Computed values

r²SCAN gives Sr2Ni5Cu12 intermetallic [R-3m] a ΔHf of -0.01 eV atom⁻¹. r²SCAN gives cubic perovskite CaNbO3 [Pm-3m] a ΔHf of -2.97 eV atom⁻¹.